DFT results

- Ta2CaO6 (Fm-3m): hybrid DFT (HSE06) computed least direct gap 3.60 eV, computed band gap with spin-orbit coupling 3.48 eV, computed least direct gap with spin-orbit coupling 3.48 eV [experiment: Ta2CaO6 (phase not stated): band gap = 4.0 eV]
- 2H-CuYO2 (P6_3/mmc): hybrid DFT (HSE06) computed least direct gap 4.06 eV, computed band gap with spin-orbit coupling 3.93 eV [experiment: CuYO2 (phase not stated): optical gap = 3.5 eV]
- ZnHgLi2F6 (R3): hybrid DFT (HSE06) computed least direct gap 4.61 eV, computed band gap with spin-orbit coupling 4.48 eV, computed least direct gap with spin-orbit coupling 4.48 eV
- C16H12F5NO2 (P2_1): hybrid DFT (HSE06) computed least direct gap 3.84 eV, computed band gap with spin-orbit coupling 3.84 eV
- BiAlSe3 (Ama2): hybrid DFT (HSE06) computed least direct gap 2.48 eV, computed band gap with spin-orbit coupling 1.58 eV, computed least direct gap with spin-orbit coupling 1.85 eV
- BiVO3F (P21/c): hybrid DFT (HSE06) computed least direct gap 3.39 eV, computed band gap with spin-orbit coupling 3.28 eV
- NH4VP2O7 (P21/c): hybrid DFT (HSE06) computed least direct gap 3.22 eV
- WTiNiO6 (P-31c): hybrid DFT (HSE06) computed least direct gap 3.97 eV, computed band gap with spin-orbit coupling 3.83 eV
- KHg2InSe4 (I222): hybrid DFT (HSE06) computed least direct gap 2.31 eV, computed band gap with spin-orbit coupling 2.07 eV, computed least direct gap with spin-orbit coupling 2.21 eV
- MnS2 (Pmn2_1): hybrid DFT (HSE06) computed least direct gap 1.13 eV
- AgCs6Br5 (C2/m): hybrid DFT (HSE06) computed least direct gap 3.14 eV, computed band gap with spin-orbit coupling 3.10 eV
- C16H10N2O3 (P-1): r2SCAN+rVV10 computed least direct gap 3.25 eV
- CaP2F12 (P-4m2): hybrid DFT (HSE06) computed least direct gap 10.36 eV, computed band gap with spin-orbit coupling 10.34 eV
- PuHgRb2Cl6 (P-1): hybrid DFT (HSE06) computed least direct gap 1.28 eV
- V2InO6 (C2): r2SCAN+U computed least direct gap 0.70 eV
- C17H14ClNO5 (P-1): hybrid DFT (HSE06) computed least direct gap 3.27 eV, computed band gap with spin-orbit coupling 3.21 eV